Q: What does r2SCAN shifted to the HSE06 gap give for Li₃RhH₆ (space group Pnma, #62)?
A: The refractive index at 589 nm (along a) is 2.10, the refractive index at 589 nm (along b) is 2.12 and the refractive index at 589 nm (along c) is 2.03.

Q: What does r2SCAN + spin-orbit coupling give for C10H22N4O10 (space group C2)?
A: The valence spin splitting is 0.00 meV and the conduction spin splitting is 0.00 meV.

Task: estimate the r2SCAN+U+rVV10 result for CuAl₂Cl₈ (space group P2₁/c, #14).
Answer: mean Bader basin volume (Cu) 10.9 Å³, mean Bader basin volume (Al) 4.6 Å³ and mean Bader basin volume (Cl) 32.2 Å³

Q: What does r²SCAN give for Mg₂Au₈Zn (space group Immm, #71)?
A: The permittivity at 633 nm (ε1) is -19 and the permittivity at 633 nm (ε2) is 9.3.

Task: estimate the r²SCAN result for NiIr₂Pd (space group R3̄m, #166).
Answer: magnetisation 0.13 T and spin polarisation at Fermi level 17 %

Q: What does HSE06 give for Nb₃SI₃Br₄ (space group P3m1, #156)?
A: The calculated band gap is 1.5 eV.

Task: estimate the r²SCAN result for PrCuSb2 (space group P4/nmm).
Answer: interband ε2 (0.5 eV) 21, interband ε2 (0.75 eV) 23, interband ε2 (1 eV) 17, interband ε2 (1.25 eV) 14, interband ε2 (1.5 eV) 15 and interband ε2 (2 eV) 16

Task: estimate the r²SCAN result for FeRhPt (space group Cmcm, #63).
Answer: magnetisation 1.18 T and spin polarisation at Fermi level -23 %

Q: What does r2SCAN+rVV10 shifted to the HSE06 gap give for CaAu₂GeSe₂S₂ (space group C2, #5)?
A: The refractive index at 589 nm (along b) is 2.76, the refractive index at 589 nm (nearly perpendicular to the bc plane) is 2.85 and the refractive index at 589 nm (at 8° from c) is 2.94.

Q: What does r²SCAN give for Y₂Ni₇Al₁₂ (space group P6̄, #174)?
A: The colour CIELAB (L*) is 76, the colour CIELAB (a*) is 0.00, the colour CIELAB (b*) is 1 and the colour CIELAB (C*) is 1.

Q: What does r2SCAN+rVV10 give for Ba₂InSb₂ (space group Cmc2₁, #36)?
A: The colour CIELAB (L*) is 67, the colour CIELAB (a*) is -2, the colour CIELAB (b*) is -5 and the colour CIELAB (C*) is 5.

Task: estimate the r2SCAN+U result for GdPuO₄ (space group I4₁/amd, #141).
Answer: sizes of spin moments (with spin-orbit coupling, Gd) 6.84 μB, sizes of spin moments (with spin-orbit coupling, Pu) 2.82 μB and net spin moment (with spin-orbit coupling) 9.84 μB per formula unit

Q: What does r2SCAN+rVV10 give for BaAu₂SnSeS₃ (space group P1, #1)?
A: The distance to the next valence band is 1.25 eV.

Q: What does r²SCAN give for LaIr2Si2 (space group I4/mmm)?
A: The mean Bader charge (La) is 1.58 e, the mean Bader charge (Ir) is -1.47 e and the mean Bader charge (Si) is 0.68 e.

Task: estimate the r²SCAN result for PtSi₂ (space group Cmce, #64).
Answer: resistivity times mean free path along worst axis 28.3 ×10⁻¹⁶ Ω m²

Task: estimate the r²SCAN result for LiScSi₂O₆ (space group P2₁/c, #14).
Answer: field gradient Vzz (Li) -0.165 ×10²¹ V/m², field gradient's asymmetry (Li) 0.16, quadrupole coupling size (Li) 0.159 MHz, highest NQR line (Li) 0.080 MHz, field gradient Vzz (Sc) -1.15 ×10²¹ V/m² and field gradient's asymmetry (Sc) 0.88

Q: What does r²SCAN give for CmTeF (space group P4/nmm, #129)?
A: The net moment is 0.00 μB per formula unit.

Q: What does r²SCAN give for Y₃Pt₄Si₄ (space group Immm, #71)?
A: The states at the Fermi level is 0.57 per eV per atom.

Q: What does r2SCAN+rVV10 give for Rb₂SnBr₂Cl₂ (space group I4/mmm, #139)?
A: The volume is 37 Å³ per atom.

Task: estimate the r²SCAN result for Ag₃Au₃In₂ (space group Pmmm, #47).
Answer: resistivity times mean free path along worst axis 10.9 ×10⁻¹⁶ Ω m²

Q: What does r²SCAN give for Y₂Ta₃Si₄ (space group P2₁/c, #14)?
A: The volume is 18 Å³ per atom.

Task: estimate the r2SCAN+U+rVV10 shifted to the HSE06 gap result for KPbFe₂Cl₈ (space group P1, #1).
Answer: refractive index at 589 nm (at 45° from b) 1.90, refractive index at 589 nm (at 21° from c) 1.97 and refractive index at 589 nm (at 22° from a) 1.99

Q: What does r²SCAN give for MnAmSe₃ (space group Cmcm, #63)?
A: The states at Fermi level with spin-orbit coupling is 0.84 per eV per atom.

Q: What does r²SCAN give for Ca₇Ni₄Sn₁₃ (space group P4/m, #83)?
A: The elastic constant (C16) is 2.0 GPa.

Task: estimate the r²SCAN result for KGd(SO₄)₂·H₂O (space group P2₁/c, #14).
Answer: field gradient Vzz (K) -0.98 ×10²¹ V/m², field gradient's asymmetry (K) 0.65, quadrupole coupling size (K) 1.42 MHz, highest NQR line (K) 0.759 MHz, field gradient Vzz (Gd) 5.48 ×10²¹ V/m² and field gradient's asymmetry (Gd) 0.77

Q: What does r²SCAN give for Ti₃NiPt₂GaAl₂ (space group Amm2, #38)?
A: The resistivity times mean free path along worst axis is 174 ×10⁻¹⁶ Ω m² and the spin polarisation of current is 5 %.

Q: What does r2SCAN+rVV10 shifted to the HSE06 gap give for Rb3YNp2S6 (space group C2/m)?
A: The calculated onset above band gap is 0.27 eV, the onset of direct absorption at 10 per μm is 2.14 eV, the direct absorption at 589 nm is 9.6 per μm and the efficiency of an ideal solar cell 0.5 μm thick by direct absorption is 22.1 %.

Q: What does r²SCAN give for Ag₂B₄O₇ (space group P1̄, #2)?
A: The mean electron mass is 0.65 electron masses.

Q: What does r²SCAN give for FePd₂ (space group I4/mmm, #139)?
A: The nearest neighbours (Fe–Pd) is 2.64 Å.

Q: What does r2SCAN+rVV10 shifted to the HSE06 gap give for C₃H₁₂N₁₂O₃ (space group P1̄, #2)?
A: The refractive index at 589 nm (at 19° from a) is 1.58, the refractive index at 589 nm (at 41° from b) is 1.78 and the refractive index at 589 nm (at 12° from c) is 1.86.

Q: What does r2SCAN+U+rVV10 give for RbAgFeCl₅ (space group C2/c, #15)?
A: The energy of formation is -1.2 eV per atom.

Task: estimate the r²SCAN result for Nb₅V₂Mo₅ (space group C2/m, #12).
Answer: interband ε2 (3 eV) 20 and interband ε2 (5 eV) 17